Crystal & Symmetry & Method & Density of states within about 0.4 eV of the Fermi energy [states/eV per atom] \\
\hline
WLaO4 & C2/c, No. 15 & rMS-RPBEl & 0.433 \\